DFT results

| formula | symmetry | system | theory | remark | total magnetic moment per atom [μB per atom] |
|---|---|---|---|---|---|
| CoCu2 | P-3m1 | - | DFT (r2SCAN) | - | 0.6 |
| Gd2Pd6In | P-3m1 | - | r²SCAN+SOC | - | 1.6 |
| Co7Ni5 | Pmm2 | uniaxially strained by +3% along [001], zero transverse strain | hybrid DFT (HSE06) | doubtful: the cell isn't fully relaxed | 1.6 |
| O (oxygen) | P4_2/mnm | - | HSE06+D3 | - | 1.0 |
| TaTiVSnS8 | P2/m | - | rev-vdW-DF2 | - | 0.1 |
| Cr6FePd5 | Immm | - | DFT-PBEsol | doubtful | 0.3 |
| TiAg | I4_1/amd | - | PBEsol+SOC | - | 0.7 |
| VPtSe2Te2 | P3m1 | - | r²SCAN+D3(BJ) | - | 0.2 |
| Cs4IrS4 | C2/m | ε_[100] = +1.5%, uniaxial | HLE17 | not the ground state | 0.3 |
| HfZr2VN4 | Cm | ε_[100] = +0.75%, uniaxial | DFT (r2SCAN) | - | 0.0 |
| CoPt2 | I4/mmm | lattice fixed to that of CoCu2 | WC | - | 0.7 |
| CoFe3PdNi3 | Imm2 | - | DFT-PBEsol | - | 1.5 |
| FePt2Pd6 | C2/m | - | DFT (r2SCAN) | - | 0.6 |
| FeNi5 | Pmmm | - | WC | - | 0.9 |
| MnB4 (manganese tetraboride) | Pnnm | uniaxially strained by +2.25% along [100], zero transverse strain | DFT-PBEsol | - | 0.1 |
| Ba2MnB2O6 | C2/m | opposite spins on successive (110) layers | DFT (r2SCAN) | - | 0.0 |
| LaCuV2O7Cl | P4/mmm | - | DFT (r2SCAN) | - | 0.1 |
| ReAu3Cu | C2/c | - | HSE12s | - | 0.6 |
| UNCl (uranium nitride chloride) | P4/nmm | - | PBEsol+U | - | 0.7 |
| Fe4Ir2GaSn | P-4m2 | - | WC | - | 1.3 |
| AgNiF4 | P2_1/c | parallel spins | PBEsol+U | - | 0.2 |
| CdMoF6 | R-3 | - | r²SCAN+rVV10 | - | 0.2 |
| MnFePtNi5 | Amm2 | - | DFT (LDA) | - | 1.2 |
| Fe2Co5Ni | I4/mmm | ε_[001] = -2%, uniaxial | DFT-PBEsol | - | 1.7 |